| Compound | Case | Theory | Remark | Isotropic part of the ²⁹Si hyperfine tensor [MHz] | Anisotropic ²⁹Si hyperfine constant b (A∥ = a + 2b) [MHz] |
|---|---|---|---|---|---|
| 4H-SiC | Al$_\text{Si}$–O$_\text{C}$, 4H polytype, charge 0, spin 1/2, on the hexagonal site of C and the quasi-cubic site of Si, about C1 symmetry, nucleus: Si with 3 C at 1.85 to 1.86 Å, with the most spin | PBEsol on HSE06 geometries | the isotropic part lacks core polarization | -274 | -53.6 |
| Si-I | Al$_\text{Si}$–Au$_\text{Si}$, charge 0, spin 1, about C3v symmetry, nucleus: Si with 3 Si at 2.34 to 2.36 Å and 1 Au at 2.42 Å, 2.42 Å from the atom with the most spin, mean of 3 alike | HSE06 | the ground state is unsure; the isotropic part lacks core polarization | -34.9 | -15.0 |